First-principles data

monoclinic Ga2Te4S (No. 12) / rVV10 (remark: doubtful: the cell and its end members may not have kept one structure) / mixing enthalpy with respect to C2/m Ga2Te5 and C2/m Ga2S5 99.23 meV atom⁻¹
monoclinic Ga2Te2S3 (No. 12) / SevenNet-0+D3(BJ) (machine-learned potential) (remark: doubtful: the cell and its end members may not have kept one structure) / mixing enthalpy with respect to C2/m Ga2Te5 and C2/m Ga2S5 -26.29 meV atom⁻¹